Calculated properties

NaCa2Nb3O10 (P4/mmm) | HSE06@PBE | calculated band gap 3.56 eV